Formula	Space group	System	experimental value	Functional	Remark	γ_surf [J/m2]
(10-11) hexagonal ordered Hf₀.₇₅Zr₀.₂₅N surface	P-6m2	-	-	DFT (r2SCAN)	-	2.24
(10-13) hexagonal Mn₃Ir surface	P6₃/mmc	-	-	DFT (r2SCAN)	-	1.93
(201) chrysoberyl-type beryllium chromite surface	-	-	-	r2SCAN+U	-	2.03
CrCo3	P-6m2	(10-11) surface	-	DFT (r2SCAN)	-	2.28
(110) tetragonal KAlTe₂ surface	I4/mcm	-	-	DFT (r2SCAN)	may be polar	0.76
(011) orthorhombic KLaNb₂O₇ surface	Amm2	-	-	r2SCAN+rVV10	-	0.88
(11-1) monoclinic AlMoO₃ surface	C2/c	-	-	r2SCAN+U	-	1.55
Ca3RhGa3	Imm2	(001) surface	-	DFT (r2SCAN)	-	0.48
La3SnN	Pm-3m	(100) surface	-	DFT (r2SCAN)	-	0.81
ZnBeSi2N4	I-4	(101) surface	-	DFT (r2SCAN)	may be polar	3.00
Cu2Al2Te3Se	C2	(001) surface	-	DFT (r2SCAN)	-	0.43
Y3WO7	C2221	(011) surface	-	DFT (r2SCAN)	-	0.92
(11-1) monoclinic Sc₈RuAg₂ surface	C2/m	-	-	DFT (r2SCAN)	-	1.37
(111) tetragonal SrZnSe₂ surface	P-4m2	-	-	r2SCAN+rVV10	perhaps lowered by a distortion	0.55
(100) B1 niobium carbide surface	-	-	NbC (Fm-3m): mean surface energy = 2.35 J/m²	DFT (r2SCAN)	-	1.54
(110) tetragonal ordered Mg₀.₂Hg₀.₈S surface	I-4	-	-	r2SCAN+rVV10	perhaps lowered by a distortion	0.43
(10-14) rhombohedral ThSc₂Co₉ surface	R-3m	-	-	DFT (r2SCAN)	-	2.01
MgCd3Se4	I-42m	(102) surface	-	DFT (r2SCAN)	-	0.41
(110) LiScSi₂O₆ clinopyroxene surface	C2/c	-	-	DFT (r2SCAN)	-	0.93
(20-21) hexagonal Ti₃C₂As surface	P6₃/mmc	-	-	DFT (r2SCAN)	-	1.88
(114) orthorhombic Mn₂Fe₃Al₃ surface	Immm	-	-	DFT (r2SCAN)	-	1.71
Tb5Tl3	I4/mcm	(211) surface	-	DFT (r2SCAN)	-	1.04
NiIr3	I4/mmm	(112) surface	-	r2SCAN+rVV10	-	2.79
(211) chalcopyrite silver gallium selenide surface	I-42d	-	-	DFT (r2SCAN)	-	0.45